Simulation summary

Compound & Symmetry & Case & Theory & Remark & Result \\
\hline
amorphous InGaZnO4 (cooled at 3 K/ps) & - & O atom (bonded to 1 In, 1 Ga and 1 Zn; 3.83 Å from the defect) at interstitial H (charge +1; as a hydroxyl; nearest metals Zn at 2.5 Å, Zn at 2.6 Å, In at 2.7 Å, Zn at 2.9 Å and Zn at 3.0 Å) & r2SCAN meta-GGA & such values missed their lab check; a learned potential made the glass & NQCC C_Q for ¹⁷O 3.65 MHz; quadrupolar asymmetry parameter η$_{Q}$ 0.16 \\
N-doped monoclinic ZrO$_{2}$ (P21/c) with N on 3.12% of anion sites and charge-compensating vacancies on 1.56% of O sites & - & supercell of Zr$_{32}$O$_{61}$N$_{2}$, σ$_{ij}$ = 0 for all components & GGA-PBEsol & not checked against measurements & orientationally averaged ε$_{∞}$ 5.39 \\
wurtzite Al0.67Sc0.33N with La on 8.33% of the cation sites & - & (0001) film at 0% biaxial strain, one quasi-random Al28Sc16La4N48 cell, single domain & r2SCAN+rVV10 & not checked against measurements & elastic modulus C11 254 GPa; elastic modulus C12 139 GPa; elastic modulus C13 121 GPa; elastic modulus C33 213 GPa; elastic modulus C44 81 GPa \\
HCOOH* + O* → HCOO* + OH* on Mo(110) predosed to 10.7 O per nm² & - & surface cell area 1.12 nm² & r2SCAN+rVV10//rev-vdW-DF2 & the same calculation in rev-vdW-DF2 missed its lab check on clean surfaces' barriers; the layer rearranges into a lower form than its reference; the layer has a lower arrangement that the search missed & reaction barrier referenced to the separately adsorbed reactants 0.32 eV \\
ordered In$_{0.125}$Al$_{0.875}$N & Cm, No. 8 & B substituting for N, ordered alloy, Wyckoff position 2a, coordinated by 4 Al at an average distance of 1.94 Å & HSE06 hybrid DFT & a further charge may be stable & highest stable defect charge state 4 e; q$_{min}$ (lowest stable charge state) -2 e \\
SiO$_{2}$ glass & - & one triplet O2 molecule, one supercell's bottleneck, ring window of 7 Si + 7 O atoms, centered 2.1 Å from the nearest atom of the guest-free host, minimum contact distance d(O–O) = 2.59 Å & transition-state theory on r2SCAN+rVV10 & not checked against measurements; a learned potential made the glass; the search can miss sites where the gas takes an electron or reacts; uncertain by an order of magnitude or more & log10(P in mol/m/s/Pa) for the given cell, dilute-gas regime, 25 °C -23.6; log10(P in mol/m/s/Pa) for the given cell, dilute-gas regime, 200 °C -20.5; log10(P in mol/m/s/Pa) for the given cell, dilute-gas regime, 400 °C -18.9; log10(P in mol/m/s/Pa) for the given cell, dilute-gas regime, 900 °C -17.1 \\
bond cleavage in Mo(NH$_{2}$)F$_{6}$* yielding Mo(NH)F$_{6}$* and H* on the Mo/N-terminated (001) facet of β-phase Mo$_{2}$N & - & - & optB88-vdW//rev-vdW-DF2 & this method puts whole depositions too far uphill & surface reaction energy ΔE, each adsorbate in its own cell 0.37 eV \\
clean RuAl(110) slab & - & C atom (bonded to O and Ru, and to 2 Ru and Al of the surface; one of 3 alike) of intact adsorbed tricarbonyl(2,3-dimethylbutadiene)ruthenium, adsorbate coverage of 1.00 per nm² & RPBE ΔSCF on r2SCAN+rVV10 geometries & its lab check passed, but had no case like this; at best metastable, as a reacted form is lower & carbon 1s electron binding energy below the Fermi level after calibration against a single experimental peak 285.37 eV \\
borosilicate glass with an atomic ratio B:Si = 4:15 (modeled as Si$_{30}$B$_{8}$O$_{72}$) & - & reaction B-O + H2O → B-OH + H-O of one molecule with one B-O bond, one site chosen for a low-lying TS, bond length 1.37 Å, attacked B neighbors: 3 O, leaving O neighbors: 1 B + 1 Si, B–O–Si angle: 124° & r2SCAN on r2SCAN+rVV10 geometries & barely checked against measurements; the glass is a bond-switching model; probably about 0.2 eV too low, to judge by coupled cluster on molecules & relative TS energy ΔE$_{TS}$ (w.r.t. the gas-phase reactant and guest-free glass) 0.44 eV; E$_{act}$ with respect to the molecule's most favorable state next to the bond 0.83 eV \\
Pca2_1 ZrO$_{2}$ (001) slab in vacuum (2 cation layers) & - & polar axis: c, cell area: 27 Å², adsorbed H$_{2}$O: 2 per face, H⁺ moved from positive to negative face: 1 & r2SCAN+rVV10 & not checked against measurements & mean M–(μ_3-O) bond distance on the face with negative bound charge 2.11 Å; average Bader charge of 3-fold cation-coordinated oxygen at the negatively polarized surface -1.32 e; average length of the bond from OH to its 1 coordinating metal ion at the negative polar termination 2.16 Å; average Bader charge of OH coordinated to 1 cation on the negatively polarized surface -0.70 e; avg. OH–cation bond length (CN 2, negative polar face) 2.20 Å; average Bader charge of OH coordinated to 2 cations on the negatively polarized surface -0.69 e \\
4H-SiC & P63mc & Ca on C's site, 4H polytype, hexagonal (h) C site, charge -1, 1 unpaired electron, Ca relaxed off the site & r2SCAN meta-GGA & rough, as an atom is too loosely held to be harmonic; its structure depends on the supercell's size & radial force constant for the shortest Ca–C contact (counting C atoms neighbouring Ca or its unrelaxed site) 4.1 eV/Å²; Ca–Si stretching force constant for the 2 nearest Si atoms among the neighbors of Ca and of its initial site 9.4 eV/Å²; spring constant for stretching between calcium and the 2nd closest carbon atom adjacent to it or to its initial position 2.6 eV/Å²; radial force constant for the 3rd shortest Ca–Si contact (counting Si atoms neighbouring Ca or its unrelaxed site) 9.1 eV/Å²; Ca–Si bond-stretching force constant (4th closest Si atom among the neighbours of Ca and of its original site) 7.3 eV/Å² \\
Al$_{2}$O$_{3}$/In$_{0.5}$Ga$_{0.5}$As(001) with the substrate ending in a cation plane & - & O atom (bonded to 3 Al at 1.76 to 1.90 Å; 4.1 Å from the defect's centre; 2.8 Å into the amorphous Al2O3 from the interface) at an O vacancy (charge 0; 5.8 Å into the amorphous Al2O3 from the interface) in a stack & r2SCAN ΔSCF on HSE06 geometries & atoms' shifts narrowly missed their lab check; one small model of the interface; the alloy is an ordered stand-in & O 1s chemical shift from the average binding energy in the bulk-like region of the amorphous Al$_{2}$O$_{3}$ in the absence of the defect -0.62 eV \\